Calculated properties

- Cs3Cu2HgCl9 (P-3m1): r²SCAN+rVV10 average volume per atom 25.3 Å³ per atom